Simulation summary

r2SCAN gives Ba2DyTaO6 (No. 87) (remark: 4f moments left out) a magnetic moment of 0.00 μB per atom. r2SCAN gives HfAuGa (No. 216) a magnetic moment of 0.00 μB per atom. PBEsol predicts that Ni3Be2Si3 (No. 160) has a magnetic moment of 0.00 μB per atom. r2SCAN gives SrCu2O3 (Pmmm) a magnetic moment of 0.00 μB per atom. r2SCAN+rVV10 predicts that NbO2(ClO2) (No. 9) has a magnetic moment of 0.00 μB per atom. r2SCAN gives Sc2GeB2 (No. 65) a magnetic moment of 0.00 μB per atom. r2SCAN+rVV10 predicts that Li2SnF4 (Immm) has a magnetic moment of 0.00 μB per atom. r2SCAN+rVV10 gives SrSn (No. 63) a magnetic moment of 0.00 μB per atom. PBEsol gives Lu3Pd3SbAs2 (No. 189) a magnetic moment of 0.00 μB per atom. r2SCAN predicts that Ba2Tl3Ga (No. 10) has a magnetic moment of 0.00 μB per atom. optB86b-vdW gives indium(III) borate (InBO3) (No. 155) a magnetic moment of 0.00 μB per atom. r2SCAN+rVV10 predicts that La3GaN (No. 221) has a magnetic moment of 0.00 μB per atom.